Q: What does PET-OMat-S (machine-learned potential) give for Sn3Si5C4Ge4 in Pm, #6?
A: The wavenumber of the lowest-lying optical phonon at the Brillouin zone centre (negative if imaginary) is -34.09 cm^-1.

Q: What does DFT (PBE) give for In2B3N3P2 in Cm (at 5 GPa)?
A: The electron effective mass is 0.50 m_0.

Q: What does DFT (PBE) give for delafossite AuAlO2 in R-3m, #166 (remark: doubtful)?
A: The density of electronic states g(E) within roughly 0.2 eV on either side of the Fermi level is 0.058 states/eV per atom.

Q: What does DFT (r2SCAN) give for Li2NbBiO6 in R3, #146 (-3% biaxial strain in the (0001) plane)?
A: The computed band-gap energy is 1.92 eV.

Task: estimate the HSEsol result for La2Y2Sc2O9 in P3m1, #156 (on the lattice of La2Y2Lu2O9).
Answer: computed lowest direct band-gap energy E_dir 4.464 eV

Q: What does rev-vdW-DF2 give for 3R graphite (carbon) (-0.75% biaxial strain in the (0001) plane)?
A: The a-axis length is 2.447 Å, the cell length c is 9.959 Å, the ρ_calc is 2.317 g/cm3, the average nearest-neighbor distance ⟨dNN⟩ is 1.413 Å, the shortest C–X distance (X in the first shell) is 1.413 Å and the maximum first-shell bond length around carbon is 1.413 Å.
Experiment gives unstrained C (graphite, rhombohedral, R-3m) a = 2.46, c = 10.06 Å. Experiment gives unstrained C (hexagonal (graphite), P63/mmc) a density of 2.25 g/cm³.

Task: estimate the hybrid DFT (HSE06) result for Nb3V2N5 in C2/m, #12 (remark: not the ground state).
Answer: maximum site-projected spin moment 1.616 Bohr magnetons

Q: What does PBE+D3(BJ) give for niobium(IV) chloride (NbCl4) in C2/m, #12 (at 1 GPa)?
A: The computed band-gap energy is 0.92 eV.